First-principles data

Sn2SeTe in Pmn21, on the lattice of Ge2SeTe
functional: r²SCAN+rVV10
average DOS within approximately ±0.2 eV of the Fermi level: 0.050 states/eV per atom

Cd₃Pb₅O₈ in Cm
functional: HSE
calculated bandgap: 2.44 eV

SrNi3B in Imma
functional: r²SCAN
bulk modulus B: 106 GPa

Y₂CI₂ in P3̄m1
functional: HSE06+D3(BJ)
calculated bandgap: 1.01 eV